When PbTiF6 (Fm-3m, #225) is calculated with HSE06+BSE, the lowest direct exciton binding energy is 2.188 eV, the energy of the first bright exciton is 4.325 eV and the BSE refractive index at 589 nm is 1.704.

We ran HSE06+BSE on β-beryllium oxide (+2% uniaxial strain along [110], other dimensions held) and found that its lowest direct exciton binding energy is 0.719 eV, its energy of the first bright exciton is 8.333 eV and its BSE refractive index at 589 nm is 1.756. As measured, unstrained BeO (bromellite (wurtzite type), P63mc) has a refractive index of 1.719 (at 589 nm). As measured, unstrained BeO (wurtzite, P63mc) has an exciton binding energy of 175 meV.